Zn3Zr5 (Cmmm, no. 65) was studied in DFT (r2SCAN), where its hyperbolic spectral bandwidth Δ(ħω) equals 0.00 eV and its ⟨ε2^inter⟩ (800–2500 nm) equals 48.
Within DFT (r2SCAN), IrMg5 (C2/m, no. 12) is found to have a free-carrier plasma frequency of 4.80 eV, a root mean square (RMS) electron velocity on the Fermi surface of 7.58 ×10⁵ m/s, a ρ·λ of 17.2 ×10⁻¹⁶ Ω m², a lowest plasma frequency ωp of 4.03 eV, a ħω_p (max) of 5.51 eV and a best-axis ρλ of 13.4 ×10⁻¹⁶ Ω m².
Within DFT (r2SCAN), AuNiLa4 (P21/m, no. 11) is found to have a worst-axis ρ0λ of 35.4 ×10⁻¹⁶ Ω m².
dinickel boride (Ni2B) (Fm-3m, no. 225) was studied in DFT (r2SCAN), where its reflectance at 450 nm equals 45 %, its reflectance at 550 nm equals 56 %, its reflectance at 633 nm equals 66 % and its reflectance at 650 nm equals 66 %.
Ta2NbSe4 (C2/m) was studied in DFT (r2SCAN), where its V/N equals 20.2 Å^3/atom.
Na4TlCl5 (Immm) was studied in r²SCAN+rVV10, where its Na–Cl nearest-neighbor distance equals 2.73 Å and its Tl–Cl nearest-neighbor distance equals 2.94 Å.
stannite-type HgCu2GeTe4 was studied in r²SCAN+rVV10, where its g(EF) equals 0.030 per eV per atom.
Within DFT (r2SCAN), Mg3PN (Pm-3m) is found to have an electric field gradient Vzz at Mg of -4.98 ×10²¹ V/m², an EFG asymmetry (Mg) of 0.00, a Mg quadrupolar coupling magnitude of 24.0 MHz, a position of the highest-frequency peak in the magnesium NQR spectrum of 7.20 MHz, an electric field gradient Vzz at P of 0.00 ×10²¹ V/m² and an electric field gradient Vzz at N of 0.00 ×10²¹ V/m².